DFT results

At the r²SCAN level, a Ga atom (bonded to 5 O; 3.98 Å from the defect) at an O vacancy (charge 0; the missing O was bonded to 2 Ga and 1 Zn; nearest metals Ga at 1.2 Å, Ga at 1.6 Å, Zn at 2.1 Å, Zn at 2.8 Å and Ga at 3.2 Å) in a-GaZnO (Ga:Zn = 1:1) (remark: such values missed their lab check; a learned potential made the glass) shows a NQCC C_Q for Ga-71 of -16.1 MHz and an asymmetry parameter of the nuclear quadrupole interaction of 0.30.
According to r²SCAN, a Ga atom (bonded to 5 O; 3.75 Å from the defect) at an O vacancy with one H 2.3 Å away (charge -1; as H on metal; the missing O was bonded to 2 In and 2 Zn; the metals nearest to the vacant site are Zn at 1.6 Å, In at 1.8 Å, Zn at 1.9 Å, In at 2.3 Å and Ga at 3.4 Å) in amorphous InGaZnO4 (cooled at 270 K/ps) (remark: such values missed their lab check; a learned potential made the glass; it may ionize in a larger cell; metals trap two of the electrons, and in HSE06 such forms are almost never as stable as charge +1) has a NQCC C_Q for Ga-71 of -15.2 MHz and an asymmetry parameter of the nuclear quadrupole interaction of 0.77.
According to LAK on r2SCAN geometries, a Ga atom (neighbours O at 1.85, 1.85 and 1.95 Å; H at 1.54 Å; nearest metal In at 2.95 Å; 1.54 Å from the defect) at an O vacancy holding one H (charge -1; as H on metal; the missing O was bonded to 1 In and 2 Ga; nearest metals In at 1.8 Å, Ga at 2.0 Å, Ga at 2.2 Å, Ga at 3.3 Å and Ga at 3.5 Å) in a-InGaO (In:Ga = 1:5) (remark: such values missed their lab check; a learned potential made the glass; metals trap two of the electrons, and in HSE06 such forms are almost never as stable as charge +1) has a NQCC C_Q for Ga-71 of -27.4 MHz and an asymmetry parameter of the nuclear quadrupole interaction of 0.61.
According to LAK on r2SCAN geometries, a Ga atom (bonded to 5 O; 3.13 Å from the defect) at interstitial H (charge -1; as H on metal; nearest metals Zn at 1.7 Å, Zn at 1.8 Å, Zn at 1.9 Å, Zn at 2.4 Å and Ga at 3.1 Å) in amorphous In-Ga-Zn-O (In:Ga:Zn = 1:3:6) (remark: such values missed their lab check; a learned potential made the glass; usually not the lowest form at this charge; includes a lasting rearrangement of the glass) has a NQCC C_Q for Ga-71 of 13.7 MHz.